{"compound": "low-density amorphous InGaZnO4 (5.53 g/cm³) with one O atom replaced by N", "system": "charge +1, as N bonded to an O, with O bonded to Zn at 1.95 Å, In at 2.12 Å, and N bonded to Zn at 1.96 Å, Zn at 1.98 Å, In at 2.10 Å", "method": "r2SCAN meta-GGA", "remark": "a learned potential made the glass", "O-N bond length [Å]": 1.493, "highest harmonic wavenumber of the defect's atoms, with the host held [cm-1]": 841, "Bader charge of that O [e]": -0.87, "Bader charge of that N [e]": -0.87}
{"compound": "surface decomposition of Mo(C2H5)* to Mo* + C2H5* over Mo(110)", "method": "harmonic transition-state theory on r²SCAN+rVV10//rev-vdW-DF2", "remark": "the same calculation in rev-vdW-DF2 missed its lab check on barriers", "log10 of the forward rate constant in s⁻¹ (200 °C)": 11.0, "log10 of the forward rate constant in s⁻¹ (300 °C)": 11.3, "log10 of the forward rate constant in s⁻¹ (400 °C)": 11.5, "log10 of the backward rate constant in s⁻¹ (300 °C, per site at unit coverages)": 8.0}
{"compound": "α-cristobalite SiO2(101) surface with 4.9 single silanols/nm²", "system": "etch step (*O)3Sn(OH) + HF(g) → (*O)3SnF + H2O(g) (HF replacing OH; Sn in place of the reacting Si atom), 1.63 nm² cell", "method": "r²SCAN+rVV10", "remark": "a lower adsorbed state, with the proton already passed, may exist", "zero-point correction to the adsorption energy before reaction [eV]": 0.09}
{"compound": "Cl substitution for Al at the coincidence-lattice interface between NiAl(110) and O-terminated α-quartz SiO2(0001)", "system": "substituting for Al 0.4 Å from the interface plane, one solute atom per 1.74 nm², matched at 15:8 surface cells, rotated by 30°, SiO2 strained by 2.9% and 0.8%", "method": "r2SCAN meta-GGA", "remark": "not checked against measurements; an idealized interface, with no sites tried inside the SiO2; the partner has distorted; a lower, rearranged form isn't counted; the solute relaxes over 1 Å off that site", "segregation energy from a substitutional site in bulk NiAl (negative if bound) [eV]": -3.10}
{"compound": "gas-phase abstraction Ir(EtCp)(cod) + OH → Ir(cyclo[CH2CH2CHCHCH2CHCHCH])(EtCp) + H2O", "system": "cod: 1,5-cyclooctadiene", "method": "transition-state theory with Eckart tunneling on ωB97M-V//ωB97X-D3(BJ)", "remark": "not checked against measurements; overstated, as the saddle lies below the reactants", "log10 of the rate constant in cm³ molecule⁻¹ s⁻¹ (100 °C, high-pressure limit)": -11.3, "log10 of the rate constant in cm³ molecule⁻¹ s⁻¹ (200 °C, high-pressure limit)": -11.7, "log10 of the rate constant in cm³ molecule⁻¹ s⁻¹ (300 °C, high-pressure limit)": -11.9, "log10 of the rate constant in cm³ molecule⁻¹ s⁻¹ (400 °C, high-pressure limit)": -12.1}
{"compound": "reaction AlH2(OSiH3)(g) → AlH2(g) + SiH3O(g)", "method": "r²SCAN-D4//ωB97X-D3(BJ)", "remark": "not checked against measurements", "bond dissociation energy at 0 K [eV]": 5.54}
{"compound": "C (111)", "space_group": "Fd-3m", "system": "18.5 Å slab, cut between atomic planes 1.54 Å apart, reconstructed in a cell of 2.52 × 4.36 Å, for the C atom 0.70 Å below the outermost atom", "method": "r2SCAN meta-GGA", "Bader charge [e]": 0.03, "shortest C-C distance [Å]": 1.542, "atomic magnetic moment [μB]": 0.01}
{"compound": "Si", "space_group": "Fd-3m", "system": "in compression along [111], other stresses relaxed", "method": "r2SCAN meta-GGA", "volume change (at 21% compressive strain) [%]": -13.3, "volume change (at 22% compressive strain) [%]": -13.7}